First-principles data

CdS2Te3Zn4 [R3m, #160] by r2SCAN+D3(BJ)+SOC → directional harmonic mean hole mass ⟨1/m_h*⟩⁻¹ 0.230 m₀
Ca3OS5 [Imm2, #44] by DFT (r2SCAN) → directional harmonic mean hole mass ⟨1/m_h*⟩⁻¹ 2.623 m₀
ordered GaTe0.5Se0.5 [Pnma, #62], two-dimensional crystal, 1 layer by LDA (VWN) → directional harmonic mean hole mass ⟨1/m_h*⟩⁻¹ 2.642 m₀
MgMoN2 [P63/mmc] by DFT (PBEsol) → directional harmonic mean hole mass ⟨1/m_h*⟩⁻¹ 0.408 m₀
Ag2HfS8Sc2Zr [C2/m, #12] by DFT (r2SCAN) → directional harmonic mean hole mass ⟨1/m_h*⟩⁻¹ 0.407 m₀, energy of mixing ΔE_mix (reference states: ScAgZrS4 and ScAgHfS4, both in space group Imma) 0.065 meV/atom
BaCaO6Ti2 [P4mm, #99] by DFT (r2SCAN) (remark: doubtful) → directional harmonic mean hole mass ⟨1/m_h*⟩⁻¹ 1.404 m₀
chalcopyrite CdSiAs2 [I-42d] by GLLB-SC → directional harmonic mean hole mass ⟨1/m_h*⟩⁻¹ 0.161 m₀
GaIn3Se2Te2 [Cm, #8] by r2SCAN+D3(BJ) (remark: doubtful: the gap is so narrow that the bands may be inverted) → directional harmonic mean hole mass ⟨1/m_h*⟩⁻¹ 0.258 m₀
SbH4I [P4/nmm] by r2SCAN+D3(BJ) → directional harmonic mean hole mass ⟨1/m_h*⟩⁻¹ 0.783 m₀, VRH shear modulus G 8.26 GPa, polycrystalline Young's modulus (Hill) 21.13 GPa, C11 27.46 GPa, C12 4.13 GPa, C13 14.60 GPa
GaAlSTe2 [Cc] by MS1 → directional harmonic mean hole mass ⟨1/m_h*⟩⁻¹ 0.514 m₀
CdRhYZn3 [R3m, #160] by SOGGA (remark: doubtful: the gap is so narrow that the bands may be inverted) → directional harmonic mean hole mass ⟨1/m_h*⟩⁻¹ 0.136 m₀
S2Sc2Te [Immm, #71] by EV93 → directional harmonic mean hole mass ⟨1/m_h*⟩⁻¹ 0.302 m₀
ordered Rb0.4Na0.6Br [C2/m, #12] by DFT (r2SCAN) → directional harmonic mean hole mass ⟨1/m_h*⟩⁻¹ 1.399 m₀
AsCd2P3Si2 [C2, #5] by M11-L → directional harmonic mean hole mass ⟨1/m_h*⟩⁻¹ 0.312 m₀
GeI2La2 [P-3m1, #164] by PBEsol+D3 (remark: doubtful: the gap is so narrow that the bands may be inverted) → directional harmonic mean hole mass ⟨1/m_h*⟩⁻¹ 0.780 m₀
In2Se5 [C2/m, #12] by DFT (LDA) → directional harmonic mean hole mass ⟨1/m_h*⟩⁻¹ 0.927 m₀
Br2Cl3InK4 [C2/m, #12] by r2SCAN+D3(BJ) → directional harmonic mean hole mass ⟨1/m_h*⟩⁻¹ 1.072 m₀
HfSe4Te [C2/m, #12], two-dimensional crystal, 1 layer by DFT (LDA) → directional harmonic mean hole mass ⟨1/m_h*⟩⁻¹ 0.257 m₀
BaCdOS [P63mc, #186] by DFT (r2SCAN) (remark: doubtful) → directional harmonic mean hole mass ⟨1/m_h*⟩⁻¹ 1.132 m₀
lithium thiophosphate (Li3PS4) [I-42m, #121] by hybrid DFT (HSE06) → directional harmonic mean hole mass ⟨1/m_h*⟩⁻¹ 1.262 m₀
S3SnSr [R-3, #148] by DFT (PBEsol) → directional harmonic mean hole mass ⟨1/m_h*⟩⁻¹ 1.286 m₀, VRH shear modulus G 18.07 GPa, polycrystalline Young's modulus (Hill) 48.86 GPa, C11 92.78 GPa, C12 57.46 GPa
ordered AlSb0.375P0.625 [C2, #5] by DFT (r2SCAN) → directional harmonic mean hole mass ⟨1/m_h*⟩⁻¹ 0.361 m₀, energy of mixing ΔE_mix (reference states: AlP and AlSb, both in space group P42/mnm) 75.23 meV/atom
Lu2O7TiZr [Imma, #74] by optB88-vdW → directional harmonic mean hole mass ⟨1/m_h*⟩⁻¹ 1.148 m₀
CaZnO2 [P3121] by EV93 (remark: doubtful) → directional harmonic mean hole mass ⟨1/m_h*⟩⁻¹ 3.963 m₀
uranyl fluoride (UO2F2) [R-3m, #166], two-dimensional crystal, 4 layers by DFT (r2SCAN) → directional harmonic mean hole mass ⟨1/m_h*⟩⁻¹ 4.939 m₀
BiSbSSe2 [Pm] by BEEF-vdW (remark: doubtful) → directional harmonic mean hole mass ⟨1/m_h*⟩⁻¹ 0.721 m₀
GeSe3Sn2 [P3m1, #156] by EV93 → directional harmonic mean hole mass ⟨1/m_h*⟩⁻¹ 0.227 m₀
KLi2RbTe2 [P4mm, #99] by optB88-vdW (remark: doubtful) → directional harmonic mean hole mass ⟨1/m_h*⟩⁻¹ 0.744 m₀
AlNb2O8Y [C2, #5] by DFT (r2SCAN) (remark: doubtful) → directional harmonic mean hole mass ⟨1/m_h*⟩⁻¹ 2.566 m₀
AsSeCl [C2/m] by rVV10 → directional harmonic mean hole mass ⟨1/m_h*⟩⁻¹ 0.669 m₀, VRH shear modulus G 11.66 GPa, polycrystalline Young's modulus (Hill) 30.75 GPa, Poisson's ratio (Hill) 0.318
O4WZn2 [C2/c, #15] by DFT (PBEsol) → directional harmonic mean hole mass ⟨1/m_h*⟩⁻¹ 0.446 m₀, VRH shear modulus G 43.09 GPa, polycrystalline Young's modulus (Hill) 111.4 GPa, Poisson's ratio (Hill) 0.293, longitudinal wave velocity of the polycrystalline aggregate 4.662 km s⁻¹
scandium oxychloride (ScOCl) [Pmmn, #59] by HISS (remark: doubtful) → directional harmonic mean hole mass ⟨1/m_h*⟩⁻¹ 0.922 m₀